We ran r2SCAN+rVV10 on the reaction AsH3(g) → AsH2* + H* (dissociative adsorption) at the two atoms of one dimer (bare Si and bare Si) on clean Si(001)-(2×1) under −1.5% biaxial strain (2.29 nm² cell) and found that its ZPE correction to the activation barrier, relative to the adsorbed state is -0.08 eV, its ΔE_ZPE of the TS with respect to the separated reactants is -0.01 eV, its zero-point energy correction to the adsorption energy before reaction is 0.07 eV and its zero-point correction to ΔE_rxn, from the separated reactants to the product is 0.07 eV.